When K2Te (dipotassium telluride) (space group Fm-3m) (+4.5% [001] uniaxial strain) is calculated with PBEsol, the lowest zone-center optical phonon frequency (negative if imaginary) is 98.97 cm^-1. When TlSe-type InGaTe2 (space group I4/mcm) (at 2 GPa) is calculated with PBEsol (remark: doubtful), the lowest zone-center optical phonon frequency (negative if imaginary) is 12.97 cm^-1. We ran r²SCAN+D3(BJ) on alpha-beryllium dibromide and found that its lowest zone-center optical phonon frequency (negative if imaginary) is 51.64 cm^-1, its lattice thermal conductivity (κxx + κyy + κzz)/3 at 300 K is 2.955 W/(m·K) and its average κL at 300 K (isotopically pure) is 2.991 W/(m·K). We ran PET-OMat-S (machine-learned potential) on Cu2ZnSnS2Te2 (space group Fmm2) (at 4 GPa) and found that its lowest zone-center optical phonon frequency (negative if imaginary) is 45.01 cm^-1.